Computed values

r2SCAN ΔSCF gives a Ga atom (with a share of the trapped electrons; neighbours O at 1.88, 1.91 and 1.93 Å; nearest metal Zn at 2.51 Å; 1.46 Å from the defect) at an O vacancy (charge 0; the missing O was bonded to 1 In, 1 Ga and 1 Zn; nearest metals Ga at 1.5 Å, Zn at 1.7 Å, In at 2.3 Å, Zn at 3.0 Å and Zn at 3.2 Å) in a-InGaZnO4 (low density, 5.24 g/cc) (remark: not checked against measurements; a learned potential made the glass; the structure isn't a minimum in HSE06) a core-level Ga 2p binding-energy shift (relative to its element's mean in the defect-free film) of -0.39 eV.

PBEsol ΔSCF on r2SCAN geometries predicts that a vacant nitrogen site adjacent to a gallium atom occupying an aluminum lattice site (Va_N–Ga_Al) in 2H-aluminum nitride (charge -1, atom: Ga with 3 N at 2.01 to 2.04 Å, part of the defect) (remark: such values missed their lab check, which had only other elements) has a core-level Ga 2p binding-energy shift (relative to Ga on Al's site at charge 0) of -1.34 eV.

LAK ΔSCF on r2SCAN geometries gives a Ga atom (neighbours O at 1.84, 1.88 and 1.89 Å; H at 1.59 Å; nearest metal Ga at 2.88 Å; 1.59 Å from the defect) at an O vacancy holding one H (charge -1; as H on metal; the missing O was bonded to 2 In and 1 Ga; nearest metals Ga at 1.9 Å, In at 2.2 Å, In at 2.5 Å, In at 3.5 Å and In at 3.7 Å) in amorphous oxide with a metal composition of In:Ga:Zn = 3:1:1 (remark: not checked against measurements; a learned potential made the glass; it may ionize in a larger cell; metals trap two of the electrons, and in HSE06 such forms are almost never as stable as charge +1; without the cell's charged background, about 0.2 eV higher per unit of positive charge) a core-level Ga 2p binding-energy shift (relative to its element's mean in the defect-free film) of 0.05 eV.

LAK ΔSCF on r2SCAN geometries gives a Ga atom (neighbours O at 1.76, 1.85 and 1.90 Å; H at 1.56 Å; nearest metal Ga at 3.10 Å; 1.56 Å from the defect) at an O vacancy holding two H (charge +2; as one H on metal and a hydroxyl; the missing O was bonded to 4 Ga; nearest metals Ga at 1.8 Å, Ga at 2.1 Å, Ga at 2.2 Å, Ga at 2.4 Å and Ga at 3.3 Å) in glassy Ga2O3 (remark: not checked against measurements; a learned potential made the glass; without the cell's charged background, about 0.2 eV higher per unit of positive charge) a core-level Ga 2p binding-energy shift (relative to its element's mean in the defect-free film) of -0.06 eV.

LAK ΔSCF on r2SCAN geometries predicts that a Ga atom (neighbours O at 1.80, 1.82 and 1.86 Å; H at 1.68 Å; nearest metal Zn at 2.88 Å; 1.68 Å from the defect) at an O vacancy holding one H (charge +1; as H on metal; the missing O was bonded to 1 In, 1 Ga and 2 Zn; nearest metals Zn at 1.9 Å, Ga at 1.9 Å, In at 2.2 Å, Zn at 2.4 Å and In at 3.4 Å) in amorphous In-Ga-Zn oxide (In:Ga:Zn = 1:1:2) (remark: not checked against measurements; a learned potential made the glass; without the cell's charged background, about 0.2 eV higher per unit of positive charge) has a core-level Ga 2p binding-energy shift (relative to its element's mean in the defect-free film) of 0.03 eV.

HSE06 ΔSCF on r2SCAN geometries gives a Ga atom (with a share of the trapped electrons; neighbours O at 1.86, 1.97, 1.99 and 1.99 Å; nearest metal In at 2.78 Å; 1.85 Å from the defect) at an O vacancy (charge 0; the missing O was bonded to 2 In and 1 Ga; nearest metals In at 1.6 Å, Ga at 1.9 Å, In at 2.0 Å, Ga at 3.2 Å and Ga at 3.2 Å) in amorphous oxide with a metal composition of In:Ga:Zn = 1:3:2 (remark: not checked against measurements; a learned potential made the glass) a core-level Ga 2p binding-energy shift (relative to its element's mean in the defect-free film) of 0.28 eV.

LAK ΔSCF on r2SCAN geometries gives a Ga atom (neighbours O at 1.85, 1.86 and 1.92 Å; H at 1.57 Å; nearest metal In at 3.15 Å; 1.57 Å from the defect) at an O vacancy holding one H (charge +1; as H on metal; the missing O was bonded to 2 In and 1 Ga; nearest metals Ga at 1.8 Å, In at 2.6 Å, In at 2.6 Å, Ga at 2.9 Å and In at 3.6 Å) in a-In-Ga-O (cation ratio In:Ga = 3:1) (remark: not checked against measurements; a learned potential made the glass; without the cell's charged background, about 0.2 eV higher per unit of positive charge) a core-level Ga 2p binding-energy shift (relative to its element's mean in the defect-free film) of 0.29 eV.

PBEsol ΔSCF on r2SCAN geometries gives the hydrogen interstitial adjacent to a vacant indium site (H_i–Va_In) in CuAu-I ordered InGaAs2 (In and Ga in alternate (001) planes (the real alloy is mostly random), charge -2, atom: Ga with 4 As at 2.44 to 2.52 Å, 4.1 Å from the defect) (remark: such values missed their lab check, which had only other elements; one k-point can split like atoms by about 0.3 eV) a core-level Ga 2p binding-energy shift (relative to the perfect crystal) of -0.54 eV.

r2SCAN ΔSCF gives a Ga atom (neighbours O at 1.79, 1.85, 1.87 and 1.94 Å; nearest metal Zn at 3.06 Å) in amorphous oxide with a metal composition of In:Ga:Zn = 1:2:1 (defect-free quenched configuration #4) (remark: not checked against measurements; a learned potential made the glass) a core-level Ga 2p binding-energy shift (relative to its element's mean in the defect-free film) of -0.02 eV.

r2SCAN ΔSCF predicts that a Ga atom (neighbours O at 1.86, 1.90 and 1.99 Å; H at 1.57 Å; nearest metal Ga at 3.06 Å; 1.57 Å from the defect) at an O vacancy holding two H (charge 0; as two H on metals; the missing O was bonded to 3 Ga; nearest metals Ga at 1.6 Å, Ga at 2.2 Å, Ga at 3.1 Å, Zn at 3.2 Å and Ga at 3.3 Å) in a-Ga-Zn-O (cation ratio Ga:Zn = 2:1) (remark: not checked against measurements; a learned potential made the glass) has a core-level Ga 2p binding-energy shift (relative to its element's mean in the defect-free film) of 0.06 eV.

LAK ΔSCF on r2SCAN geometries gives a Ga atom (neighbours O at 1.84, 1.90, 1.90, 2.03 and 2.06 Å; nearest metal In at 3.00 Å) in amorphous In-Ga-Zn oxide (In:Ga:Zn = 5:1:3) (defect-free, quenched sample 3) (remark: not checked against measurements; a learned potential made the glass) a core-level Ga 2p binding-energy shift (relative to its element's mean in the defect-free film) of 0.23 eV.

r2SCAN ΔSCF predicts that a Ga atom (with a share of the trapped electrons; neighbours O at 1.82, 1.86 and 1.90 Å; nearest metal In at 2.60 Å; 4.5 Å from the defect) at interstitial H (charge -1; as a hydroxyl; nearest metals Ga at 2.5 Å, In at 2.6 Å, In at 2.8 Å, In at 2.9 Å and In at 3.0 Å) in a-In-Ga-O (cation ratio In:Ga = 1:1) (remark: not checked against measurements; a learned potential made the glass; metals trap two of the electrons, and in HSE06 such forms are almost never as stable as charge +1; includes a lasting rearrangement of the glass; without the cell's charged background, about 0.2 eV higher per unit of positive charge) has a core-level Ga 2p binding-energy shift (relative to its element's mean in the defect-free film) of -0.78 eV.

HSE06 ΔSCF on r2SCAN geometries gives interstitial gallium (Ga_i) in hexagonal gallium(III) nitride (charge +1, atom: Ga with 3 N at 1.90 to 2.10 Å and 6 Ga at 2.25 to 2.71 Å, part of the defect) (remark: such values missed their lab check, which had only other elements) a core-level Ga 2p binding-energy shift (relative to the perfect crystal) of 0.55 eV.

LAK ΔSCF on r2SCAN geometries predicts that a Ga atom (neighbours O at 1.84, 1.85 and 1.86 Å; H at 1.61 Å; nearest metal In at 3.03 Å; 1.61 Å from the defect) at an O vacancy holding two H (charge 0; as two H on metals; the missing O was bonded to 1 In, 1 Ga and 2 Zn; nearest metals Ga at 1.9 Å, Zn at 2.1 Å, Zn at 2.1 Å, In at 2.4 Å and Zn at 3.3 Å) in amorphous oxide with a metal composition of In:Ga:Zn = 2:1:3 (remark: not checked against measurements; a learned potential made the glass) has a core-level Ga 2p binding-energy shift (relative to its element's mean in the defect-free film) of 0.09 eV.

PBEsol ΔSCF on HSE06 geometries gives a Ga atom (bonded to 1 H at 1.74 Å and 4 N at 1.97 to 2.08 Å; bonded to the added H; 1.2 Å into the GaN from the interface at the N face (000-1) of GaN) at interstitial H (charge -1; 2.0 Å into the GaN from the interface at the N face (000-1) of GaN) in a stack of SiO2/GaN system (polar GaN orientations) (remark: atoms' shifts narrowly missed their lab check; one small model of the interface) a core-level Ga 2p binding-energy shift (relative to the same atom without the defect) of -0.80 eV, an initial-state part of the Ga 2p shift (relative to the same atom without the defect) of -0.77 eV and a final-state (screening) part of the Ga 2p shift (relative to the same atom without the defect) of -0.03 eV.

r2SCAN ΔSCF gives a vacant phosphorus site (Va_P) in 3C-gallium(III) phosphide (charge -1, atom: Ga with 3 P at 2.38 to 2.58 Å and 1 Ga at 2.77 Å, 2.0 Å from the defect) (remark: such values missed their lab check, which had only other elements) a core-level Ga 2p binding-energy shift (relative to the perfect crystal) of -0.58 eV, an initial-state part of the Ga 2p shift (relative to the perfect crystal) of -0.42 eV and a final-state (screening) part of the Ga 2p shift (relative to the perfect crystal) of -0.16 eV.